Calculated properties

A surface O atom (bonded to H and Si, and to In of the adsorbate; donating an H bond to N; level with the adsorbate-free surface's top heavy atom) beside intact adsorbed InMe3 on β-Si₃N₄(0001) slab terminated by 6.0 OH and 6.0 NH per square nanometer of surface (coverage 0.67 per nm²) was studied in r²SCAN on r²SCAN+rVV10 geometries (remark: the surface is metastable, as it has a lower form), where its Bader atomic charge q(O) in the electronic ground state equals -1.50 e and its final-state Bader charge of O, including the core-hole charge equals -0.91 e. An O atom (bonded to 1 H at 1.01 Å, 1 Ti at 2.05 Å and 2 Hf at 2.33 to 2.34 Å; bonded to the added H; 2.2 Å into the monoclinic HfO2(010) from the electrode's outer plane) at H on O's site (2.0 Å into the monoclinic HfO2(010) from the electrode's outer plane) in a stack of TiN(001)/monoclinic HfO₂(010)/TiN(001) capacitor with excess oxygen (7.5 atoms/nm²) was studied in DFT (r2SCAN) (remark: one small model of the interface; includes a wider rearrangement of the stack; atoms move off their sites), where its net atomic charge of O from Bader analysis of the ground state equals -1.31 e and its occupancy gain of the atom carrying the core hole (states within about ±1 eV of EF) equals 0.00. Within r²SCAN on r²SCAN+rVV10 geometries, a surface O atom (bonded to Hf, and to Hf of the adsorbate; 0.7 Å above the adsorbate-free surface's top heavy atom) beside the adsorbed product of the step O-H* + (O)2Hf(NMe2)2* → (O)3Hf(NMe2)* + HNMe2 (earlier: Hf(NMe2)4 binds at O-H and loses NMe2 as HNMe2, then the grafted group loses NMe2 as HNMe2 to another O-H) on hydroxylated monoclinic HfO2(001), with 7.6 bridging OH per nm² (coverage 0.95 per nm²) (remark: the product may have lower forms) is found to have a Bader atomic charge q(O) in the electronic ground state of -1.24 e and a final-state Bader charge of O, including the core-hole charge of -0.74 e. A surface O atom (bonded to 2 H and 2 La; donating an H bond to O; 0.2 Å below the adsorbate-free surface's top heavy atom) beside reacted Cl2 (split into 2 × Cl (on La)) on hydroxylated hexagonal La2O3(0001), with 10.0 OH per nm² (coverage 0.83 per nm²) was studied in r²SCAN on r²SCAN+rVV10 geometries (remark: one of several forms of this termination; the surface is metastable, as it has a lower form; other products may be lower), where its Bader atomic charge q(O) in the electronic ground state equals -1.36 e. The Si_Y-Hf_Y complex in cubic Y₂O₃ in Ia3̄ (charge -2, on the Y site with 6 O at 2.25 to 2.33 Å and the Y site with 6 O at 2.28 Å) was studied in DFT (r2SCAN), where its net atomic charge from Bader analysis for one O atom 2.0 Å from the center of the defect equals -1.36 e, its net atomic charge from Bader analysis for one O atom 2.1 Å from the center of the defect equals -1.40 e, its net atomic charge from Bader analysis for one O atom 2.3 Å from the center of the defect equals -1.58 e, its net atomic charge from Bader analysis for one Y atom 2.9 Å from the center of the defect equals 2.20 e, its partial charge q from Bader analysis of one O atom 3.2 Å away from the defect center, the lower in signed value of 2 types there equals -1.59 e and its O Bader charge averaged over 2 atoms of the type with the higher signed value among 2 types 3.2 Å from the defect center equals -1.44 e. Within r²SCAN on r²SCAN+rVV10 geometries, a surface O atom (bonded to H and 2 Zn; donating an H bond to O; 0.1 Å above the adsorbate-free surface's top heavy atom) beside intact adsorbed C2H4 on hydroxyl-terminated wurtzite ZnO(0001) with bridging OH at a surface density of 5.6 nm⁻² (coverage 0.92 per nm²) (remark: the slab has an unscreened polarization field; a bond of the surface opens) is found to have a Bader atomic charge q(O) in the electronic ground state of -1.28 e and a final-state Bader charge of O, including the core-hole charge of -0.81 e. A surface O atom (bonded to H and Al, and to Hf of the adsorbate; donating an H bond to O; 0.1 Å above the adsorbate-free surface's top heavy atom) beside intact adsorbed Hf(NMe2)4 on (OH + H)/AlN(101̄0) (one Al-OH bond per top Al, one N-H bond per top N) (coverage 1.08 per nm²) was studied in r²SCAN on r²SCAN+rVV10 geometries (remark: the surface is metastable, as it has a lower form; at best metastable, as a reacted form is lower), where its Bader atomic charge q(O) in the electronic ground state equals -1.50 e and its final-state Bader charge of O, including the core-hole charge equals -0.92 e. The Zr_Si-S_O complex in α-quartz SiO₂ in P3₂21 (charge +2, atom: O with 1 Si at 1.71 Å, 1 S at 1.78 Å and 1 Zr at 2.15 Å, 1.6 Å from the defect) was studied in DFT (r2SCAN), where its ground-state q_Bader(O) equals -1.32 e and its Bader charge difference Δq of O (defective minus pristine crystal) equals 0.30 e.